PET-OMat-S (machine-learned potential) gives monoclinic GeSiTi (space group P2/c) a mean atomic volume of 15.2 Å^3/atom.